La2CoHfO6 (P21/c) by r²SCAN+U => magnetic moment 0.00 μB per atom
Ir2CuGa3 (C2) by r2SCAN meta-GGA => magnetic moment 0.00 μB per atom
Hf-Pd-Al compound Hf6Pd7Al16 (#225) by r2SCAN meta-GGA => magnetic moment 0.00 μB per atom
Ag2CoO2 (R-3m) by r²SCAN+U+rVV10 => magnetic moment 0.00 μB per atom
Ba-Mg-In compound Ba6Mg19In4 (#216) by r2SCAN meta-GGA => magnetic moment 0.03 μB per atom
Th3Ni3Sb4 (I-43d) by r2SCAN meta-GGA => magnetic moment 0.00 μB per atom
CrTe3O12 (#4) by r²SCAN+rVV10 => magnetic moment 0.00 μB per atom
MgW4O12 (P1) by r²SCAN+U => magnetic moment 0.00 μB per atom